Task: estimate the PBEsol result for a (11-20) slab of HfWC (~8 Å thick).
Answer: work function φ 3.56 eV

Task: estimate the PBE result for cubic Al3In (space group Pm-3m, #221).
Answer: average volume per atom 19.2 A^3/atom

Q: What does PBEsol give for the (1 1 0) surface plane of tetragonal HfZrN2 (space group P4/mmm, #123) (4.5 Å slab)?
A: The average nearest-neighbour interatomic distance is 2.197 Å, the height difference between the highest and lowest nuclei in the film is 2.346 Å and the shortest interatomic contact is 2.160 Å.

Q: What does PBEsol give for TiIrSi2 (space group P21/m)?
A: The shortest interatomic contact is 2.421 Å.

Q: What does r2SCAN give for the (010) surface of YIn2GaN4 (space group Cm) (8.9 Å film)?
A: The valence band maximum below the vacuum level is 4.50 eV.

Task: estimate the r2SCAN result for the (001) surface of ZrTa2C3 (space group Immm) (19.3 Å film).
Answer: work function φ 4.23 eV

In the lab, SnCu (P63/mmc) shows a = 4.198, c = 5.096 Å (NiAs type, 298 K).
Q: What does r2SCAN give for NiAs-type SnCu (space group P63/mmc)?
A: The unit-cell parameter a is 4.143 Å and the length of lattice vector c is 5.004 Å.

Q: What does HSE06+D3(BJ) give for the (11-20) surface plane of trigonal In3NP2 (space group P3m1, #156) (5.9 Å slab)?
A: The calculated smallest direct gap is 1.588 eV.

Task: estimate the PBE result for the (1 0 0) surface plane of monoclinic RuNi (space group C2/m, #12) (12.5 Å slab) (remark: doubtful: it includes the strain energy of another functional's geometry).
Answer: surface energy γ 2.42 J/m²

Task: estimate the PBEsol result for triclinic Sc6InGaAl4N12 (space group P-1, #2).
Answer: m_e* 0.42 m_0

Task: estimate the PBEsol result for the (10-10) surface of ZrN (space group P63/mmc) (8.2 Å film).
Answer: density of states within about 0.2 eV of the Fermi energy 0.394 states/eV per atom

Task: estimate the r2SCAN result for a nanosheet of InFe3O4Cl4 (remark: not the ground state).
Answer: calculated band gap 0.00 eV

Task: estimate the LDA result for monoclinic SnGe3TeSe3 (space group Pm, #6).
Answer: average volume per atom 24.0 A^3/atom

Experiment gives SiO2 (phase not stated) an electron affinity of 0.9 eV.
Q: What does PBEsol give for the (0 0 1) surface plane of low cristobalite (silicon(IV) oxide) (5.3 Å slab)?
A: The EA is 4.63 eV.

Task: estimate the r2SCAN result for an O-for-N substitution (next to 3 In and 3 Y) in trigonal YInN2 (space group P-3m1, #164) (with 16.7% oxygen).
Answer: calculated E_LUMO − E_HOMO 0.000 eV

Task: estimate the PBE result for the (11-20) surface of InGaAlP3 (space group P3m1) (8.0 Å film).
Answer: surface energy γ 0.66 J/m²

Task: estimate the rev-vdW-DF2 result for a sheet of SnBiSbTe4 (space group R3m) (2 layers).
Answer: calculated smallest direct gap 0.438 eV

Q: What does GFN1-xTB (tight binding) give for monoclinic Si4SnGe3 (space group Pm, #6)?
A: The enthalpy of mixing ΔH_mix from the Pm end members SiGe and SiSn is -45.77 meV/atom.

Task: estimate the PW91 result for the (010) surface of TiTaSi4 (space group Amm2) (3.5 Å film) (remark: doubtful: it includes the strain energy of another functional's geometry).
Answer: surface energy γ 1.91 J/m²

Q: What does LDA give for the (11-20) surface plane of rhombohedral CaSiGe (space group R3m, #160) (9.7 Å slab) (remark: doubtful: the gap is so narrow that the bands may be crossed or inverted)?
A: The calculated smallest direct gap is 0.222 eV.

Task: estimate the HSE06 result for the (0 1 0) surface plane of monoclinic SnGeTe2 (space group Cm, #8) (8.6 Å slab).
Answer: calculated band gap 0.87 eV

Task: estimate the PBE result for tetragonal Ti2AuCu (space group P4mm, #99).
Answer: calculated band gap 0.00 eV

Task: estimate the LDA result for the (001) surface of rock-salt InN (space group Fm-3m) (16.3 Å film) (remark: doubtful: it includes the strain energy of another functional's geometry).
Answer: surface energy γ 1.09 J/m²

Task: estimate the PBE result for Ga7As3PSb3 (space group P1).
Answer: E_form -0.25 eV/atom